1. S6Se4Sn4Ta in P3m1, No. 156, antimony-on-tin substitution (site 2 of 4), site fraction 1/12: HSE06+D3(BJ) density of states N(E) averaged over approximately EF ± 0.4 eV 0.158 states/eV per atom
2. Ba3Lu2O6(101) in I4/mmm, No. 139, 8.4 Å thick film: DFT-r2SCAN IP 4.23 eV
3. BaC2 in C2/c, Sr substituting for Ba, 1 in 8: vdW-DF-cx (remark: doubtful: it includes the strain energy of another functional's geometry) ΔE_sub -0.10 eV
4. Ir5Ta4Zn(110) in P4/mmm, No. 123, 8.1 Å thick film: DFT-HSE06 density of states N(E) averaged over approximately EF ± 0.2 eV 0.539 states/eV per atom